DFT results

BiMg₂O₆As (No. 63)
functional: an independent-particle absorption spectrum (r²SCAN, shifted to HSE06's gap)
calculated offset of the absorption edge above Eg: 0.14 eV
birefringence Δn at 589 nm: 0.080
index of refraction at 589 nm: 1.89

scandium orthovanadate (ScVO₄) (No. 63)
functional: r²SCAN
formation enthalpy: -3.12 eV/atom

WSn₃O₆ (No. 2), spin-unpolarized
functional: r²SCAN
calculated minimum direct energy gap: 1.00 eV

Cu₂BaO₂ (No. 141), temperature: 300, mass of: O, mass: 64.0
functional: Boltzmann equation in r²SCAN, with O's mass set to 64
off-diagonal share of the phonon thermal conductivity at 300 K from r2SCAN Boltzmann transport with one atomic species assigned a different mass: 10.03 %
four-phonon contribution to the total scattering rate of heat-carrying phonons at 300 K with one element's mass modified (BTE, r2SCAN): 20.7 %
Λ50 at 300 K (phonon BTE, r2SCAN, mass of one element changed): 9.4 nm
lattice thermal conductivity along the a axis at 300 K from the Boltzmann transport equation in r2SCAN with the atomic mass of one element changed: 2.66 W/mK
b-axis lattice thermal conductivity at 300 K (BTE, r2SCAN) with the atomic mass of one element changed: 2.66 W/mK
c-axis lattice thermal conductivity at 300 K from the Boltzmann transport equation in r2SCAN with the atomic mass of one element altered: 1.66 W/mK

TmMn6Si6 (P6/mmm)
functional: r²SCAN
atomic volume: 13.3 A^3/atom

Bi₂SrTe₄ (No. 166)
functional: r²SCAN+rVV10
static k value: 36.0

Cd3TeO6 (R-3)
functional: DD-RSH-CAM with spin-orbit coupling
calculated Eg: 3.79 eV

Ga₃LiCs₂F₁₂ (No. 166)
functional: r²SCAN0
calculated Eg: 9.58 eV

Ga₄HgSb₄Te(112̄3) surface (No. 160)
functional: r²SCAN
specific surface energy: 0.51 J/m^2

Mg₆Ca₆Ba (No. 71)
functional: r²SCAN
formation enthalpy: -0.04 eV/atom

Bi2AlSe4Br (C2/m)
functional: AMSET without the carriers' screening of phonons (r²SCAN's bands fitted to HSE06's, with spin-orbit coupling)
POP share of the total electron scattering rate at 600 K (pure crystal): 97 %
n-type power factor anisotropy at 600 K (AMSET, best-axis peak over worst-axis value at the same doping): 4.9
(S²σ)_max along the best-performing axis (n-type, T = 600 K, AMSET): 13.5 μW/(cm K²)
electrical conductivity at an electron concentration of 10¹⁹ cm⁻³ and 600 K (AMSET): 18 S/cm
AMSET-calculated mobility at 600 K for an electron concentration of 10¹⁹ cm⁻³: 11 cm² V⁻¹ s⁻¹

Al₃Ca₃N₅ (No. 2)
functional: r²SCAN+rVV10
B0: 125 GPa

Sc₅As₂Se₄ (No. 12)
functional: r²SCAN+rVV10
formation enthalpy: -1.82 eV/atom

ZnMg₂N₂ (No. 139), temperature: 300, grain: 20
functional: GGA-PBEsol
lattice thermal conductivity along the most conductive direction at 300 K from the Boltzmann transport equation with PBEsol: 19.42 W/mK
κl,avg (300 K, isotopically pure, BTE, PBEsol): 17.78 W/mK
relative contribution of four-phonon processes to the scattering of heat-carrying modes at 300 K, from the Boltzmann transport equation with the PBEsol functional: 7.2 %
MFP above which phonons contribute half of κL at 300 K from the Boltzmann transport equation with PBEsol: 32.4 nm
a-axis lattice thermal conductivity at 300 K (BTE, PBEsol): 15.36 W/mK
κL along b at 300 K (BTE, PBEsol): 15.36 W/mK

Ga₂Mg₃Se₆ (No. 146)
functional: ensemble Monte Carlo (on r²SCAN's valleys corrected by HSE06)
drop in electron drift velocity from its peak to its value at twice the peak field: 19 %
electron vd,max: 1.26 10⁷ cm/s
field strength at which the electron drift velocity rises to 90% of its maximum: 59 kV/cm
MC-simulated electron mobility μn along the applied field: 330 cm² V⁻¹ s⁻¹
mean electron energy ⟨E⟩ (F = 100 kV/cm): 0.191 eV
mean electron velocity over the first 50 nm of travel (E = 100 kV/cm): 1.38 10⁷ cm/s

Fe₅DyB₂(013) surface (No. 71)
functional: r²SCAN
specific surface energy: 2.40 J/m^2